{"formula": "Ag₂MgSnTe₄", "sg": "I-42m, #121", "case": "(001) surface plane", "xc": "r²SCAN", "remark": "may be polar", "surface energy [J/m2]": 0.7}
{"formula": "Cu2HfSn", "sg": "Fm-3m", "case": "(311) surface", "xc": "r²SCAN", "surface energy [J/m2]": 1.1}
{"formula": "Ti₂IrGa₃", "sg": "P6₃/mmc, #194", "case": "(10-10) surface plane", "xc": "r²SCAN", "surface energy [J/m2]": 1.4}
{"formula": "PdTe", "sg": "P4₂/m, #84", "case": "(110) surface plane", "xc": "r²SCAN", "surface energy [J/m2]": 0.5}
{"formula": "Cu₂IrO₅", "sg": "C2/c, #15", "case": "(10-1) surface plane", "xc": "r²SCAN", "surface energy [J/m2]": 0.9}
{"formula": "Be₂TeSe", "sg": "I-42d, #122", "case": "(110) surface plane", "xc": "r2SCAN+rVV10", "surface energy [J/m2]": 0.6}
{"formula": "W₃Re", "sg": "Fm-3m, #225", "case": "(331) surface plane", "xc": "r²SCAN", "surface energy [J/m2]": 3.6}
{"formula": "Ag8Hg16In7ZrSe32", "sg": "P1", "case": "(101) surface", "xc": "r2SCAN+rVV10", "surface energy [J/m2]": 0.4}
{"formula": "Ag₃BiSe₄", "sg": "C2/m, #12", "case": "(11-1) surface plane", "xc": "r²SCAN", "remark": "perhaps lowered by a distortion", "surface energy [J/m2]": 0.3}
{"formula": "Sr16Rh8Ta7AsO48", "sg": "I4/m", "case": "(101) surface", "xc": "r²SCAN", "surface energy [J/m2]": 1.7}
{"formula": "ZnInGaO₄", "sg": "Imma, #74", "case": "(211) surface plane", "xc": "r²SCAN", "remark": "may be polar", "surface energy [J/m2]": 1.3}
{"formula": "Th₃Cu₄P₄O₂", "sg": "I4/mmm, #139", "case": "(105) surface plane", "xc": "r²SCAN", "surface energy [J/m2]": 1.1}
{"formula": "ilmenite FeTiO₃", "sg": "R-3, #148", "case": "(0001) surface plane", "xc": "r²SCAN", "surface energy [J/m2]": 0.7}
{"formula": "V2GaN", "sg": "P63/mmc", "case": "(10-10) surface", "xc": "r2SCAN+rVV10", "surface energy [J/m2]": 1.9}
{"formula": "Ti₅VC₆", "sg": "C2/m, #12", "case": "(10-1) surface plane", "xc": "r²SCAN", "surface energy [J/m2]": 1.6}
{"formula": "Sc₂Te", "sg": "Pnma, #62", "case": "(001) surface plane", "xc": "r²SCAN", "surface energy [J/m2]": 1.0}